First-principles data

## 2H-WTe2 (P63/mmc)
HSE06+SOC results
600 K intrinsic carrier concentration: 8.3e+15 per cm³
900 K intrinsic carrier concentration: 4e+17 per cm³

## MgCd2ZnSe4 (I-4)
r2SCAN+SOC results
900 K intrinsic carrier concentration: 9.5e+14 per cm³

## Ca3Mg2Cu2As4 (P-3m1)
r2SCAN+SOC results
remark: The undoped crystal's own electrons and holes change the coefficient by 10 μV/K or more up to 10¹⁸ per cm³ at 600 K and up to 10¹⁹ at 900 K, and the second set's often at heavier doping and lower temperature too. Those values hang on the gap, and on giving electrons and holes the same relaxation time. r2SCAN usually makes a gap too narrow. HSE06 gives these bands a gap of 0.87 eV
300 K intrinsic carrier concentration: 7e+14 per cm³
600 K intrinsic carrier concentration: 3.8e+17 per cm³
900 K intrinsic carrier concentration: 4.1e+18 per cm³

## TaS4 (C2/c)
HSE06+SOC results
900 K intrinsic carrier concentration: 8.6e+16 per cm³

## Ca5As4 (Cmce)
HSE06+SOC results
600 K intrinsic carrier concentration: 7.8e+16 per cm³
900 K intrinsic carrier concentration: 1.9e+18 per cm³

## NaMgSb (P4/nmm)
r2SCAN+SOC results
600 K intrinsic carrier concentration: 2.3e+14 per cm³
900 K intrinsic carrier concentration: 3.6e+16 per cm³

## Ag2In2TeS3 (C2)
HSE06+SOC results
900 K intrinsic carrier concentration: 1.1e+16 per cm³

## MgBeSn2As4 (I-4)
HSE06+SOC results
600 K intrinsic carrier concentration: 2.2e+14 per cm³
900 K intrinsic carrier concentration: 2.6e+16 per cm³

## ordered HfSe0.5S1.5 (P-3m1)
r2SCAN+SOC results
remark: The undoped crystal's own electrons and holes change the coefficient by 10 μV/K or more up to 10¹⁸ per cm³ at 900 K, and the second set's often at heavier doping and lower temperature too. Those values hang on the gap, and on giving electrons and holes the same relaxation time. r2SCAN usually makes a gap too narrow. HSE06 gives these bands a gap of 1.44 eV
600 K intrinsic carrier concentration: 5.4e+15 per cm³
900 K intrinsic carrier concentration: 3e+17 per cm³

## CoSi3P3 (P21)
r2SCAN+SOC results
remark: The undoped crystal's own electrons and holes change the coefficient by 10 μV/K or more up to 10¹⁸ per cm³ at 900 K, and the second set's often at heavier doping and lower temperature too. Those values hang on the gap, and on giving electrons and holes the same relaxation time. r2SCAN usually makes a gap too narrow. HSE06 gives these bands a gap of 1.87 eV
900 K intrinsic carrier concentration: 7.8e+16 per cm³

## BeSiSb2 (I-42d)
HSE06+SOC results
600 K intrinsic carrier concentration: 2.3e+16 per cm³
900 K intrinsic carrier concentration: 5.1e+17 per cm³

## AgHg2InS4 (I-42m)
r2SCAN+SOC results
remark: The undoped crystal's own electrons and holes change the coefficient by 10 μV/K or more up to 10¹⁹ per cm³ at 600 K and up to 10²⁰ at 900 K, and the second set's often at heavier doping and lower temperature too. Those values, of which some even have their sign reversed, hang on the gap, and on giving electrons and holes the same relaxation time. r2SCAN usually makes a gap too narrow. HSE06 gives these bands a gap of 0.90 eV
300 K intrinsic carrier concentration: 2.4e+16 per cm³
600 K intrinsic carrier concentration: 9.6e+17 per cm³
900 K intrinsic carrier concentration: 4.6e+18 per cm³